{"formula": "Zn2GeO4", "sg": "P4_122", "xc": "r2SCAN+rVV10, averaged at 300 K", "direction-averaged hole mass [mₑ]": 2.17}
{"formula": "RaGeO3", "sg": "R-3m", "xc": "r2SCAN, averaged at 300 K, over all directions", "direction-averaged hole mass [mₑ]": 3.70}
{"formula": "MgSnF6", "sg": "P-31c", "xc": "r2SCAN+rVV10, averaged at 300 K", "direction-averaged hole mass [mₑ]": 12.09}
{"formula": "GaVI2Br", "sg": "Cmcm", "xc": "r2SCAN+rVV10, without spin-orbit coupling, averaged at 300 K, over all directions", "direction-averaged hole mass [mₑ]": 6.70}
{"formula": "KNaAg4V2O8", "sg": "P-1", "xc": "r2SCAN+rVV10, without spin-orbit coupling, averaged at 300 K, over all directions", "direction-averaged hole mass [mₑ]": 1.69}
{"formula": "Ba6In2O8(O2)", "sg": "I4/m", "xc": "r2SCAN, averaged at 300 K, over all directions", "direction-averaged hole mass [mₑ]": 10.00}
{"formula": "Cu3Ga2Al9O18", "sg": "P-1", "xc": "r2SCAN, averaged at 300 K, over all directions", "direction-averaged hole mass [mₑ]": 3.48}
{"formula": "LiZnSnSbO6", "sg": "Pnn2", "xc": "r2SCAN+rVV10, averaged at 300 K", "direction-averaged hole mass [mₑ]": 7.03}
{"formula": "4H-SiC", "xc": "r2SCAN+rVV10, averaged at 300 K", "direction-averaged hole mass [mₑ]": 1.27, "experiment": "hole mass 1 m_e (4H, 300 K)"}
{"formula": "W18O53(O2)", "sg": "P-1", "xc": "r2SCAN, averaged at 300 K, over all directions", "direction-averaged hole mass [mₑ]": 7.89}
{"formula": "Mg7Zn3O10", "sg": "Pmmn", "xc": "a calculation of effective masses (r2SCAN on HSE06's structure, without spin-orbit coupling)", "direction-averaged hole mass [mₑ]": 1.99, "lowest hole effective mass in any crystal direction [mₑ]": 0.74, "m*_DOS,h [mₑ]": 5.37, "vertical energy spacing from the valence band edge to the next band below [eV]": 0.09, "smallest separation ΔE_min to the next band for near-edge hole states [eV]": 0.00, "abs(Ev↑ − Ev↓) [eV]": 0.00}
{"formula": "Be6HgH12", "sg": "R-3", "xc": "r2SCAN+rVV10, without spin-orbit coupling, averaged at 300 K, over all directions", "direction-averaged hole mass [mₑ]": 3.03}
{"formula": "RbGaSe2", "sg": "C2/c", "xc": "r2SCAN+rVV10, without spin-orbit coupling, averaged at 300 K, over all directions", "direction-averaged hole mass [mₑ]": 1.29}
{"formula": "LiPrO2", "sg": "P2_1/c", "xc": "r2SCAN+rVV10, without spin-orbit coupling, averaged at 300 K, over all directions", "direction-averaged hole mass [mₑ]": 1.77}
{"formula": "MgZnAl2GeTe3", "sg": "Pc", "xc": "a calculation of effective masses (r2SCAN on HSE06's structure, without spin-orbit coupling)", "direction-averaged hole mass [mₑ]": 0.73, "lowest hole effective mass in any crystal direction [mₑ]": 0.45, "largest principal effective mass of holes [mₑ]": 2.82, "m*_DOS,h [mₑ]": 1.19, "vertical energy spacing from the valence band edge to the next band below [eV]": 0.02, "smallest separation ΔE_min to the next band for near-edge hole states [eV]": 0.01}
{"formula": "GaAl3Ge4As4O24", "sg": "P-3", "xc": "r2SCAN+rVV10, averaged at 300 K", "direction-averaged hole mass [mₑ]": 1.95}
{"formula": "monoclinic BiScO3", "xc": "r2SCAN+rVV10, averaged at 300 K", "direction-averaged hole mass [mₑ]": 3.10}
{"formula": "ZnSeO4", "sg": "Pnma", "xc": "r2SCAN+rVV10, averaged at 300 K", "direction-averaged hole mass [mₑ]": 2.88}
{"formula": "Na2BeSiSe4", "sg": "C2/c", "xc": "r2SCAN, averaged at 300 K, over all directions", "direction-averaged hole mass [mₑ]": 1.14}
{"formula": "Cs2PrTe2I", "sg": "P-3m1", "xc": "r2SCAN+rVV10, without spin-orbit coupling, averaged at 300 K, over all directions", "direction-averaged hole mass [mₑ]": 0.74}
{"formula": "BaPbS2", "sg": "R-3m", "xc": "r2SCAN+rVV10, without spin-orbit coupling, averaged at 300 K, over all directions", "direction-averaged hole mass [mₑ]": 0.70}
{"formula": "Mg9Zn2O10(OH)F", "sg": "R-3m", "xc": "r2SCAN+rVV10, averaged at 300 K", "direction-averaged hole mass [mₑ]": 2.99}
{"formula": "BeGa2Se4", "sg": "I-4", "xc": "r2SCAN+rVV10, without spin-orbit coupling, averaged at 300 K, over all directions", "direction-averaged hole mass [mₑ]": 0.62}
{"formula": "Li2MgSiSe4", "sg": "I-4", "xc": "r2SCAN, averaged at 300 K, over all directions", "direction-averaged hole mass [mₑ]": 1.85}
{"formula": "MgTi2O2(AsO4)2", "sg": "P2_1/c", "xc": "r2SCAN+rVV10, averaged at 300 K", "direction-averaged hole mass [mₑ]": 4.06}
{"formula": "BaSr2As2S6", "sg": "Cc", "xc": "r2SCAN, without spin-orbit coupling, averaged at 300 K, over all directions", "direction-averaged hole mass [mₑ]": 2.64}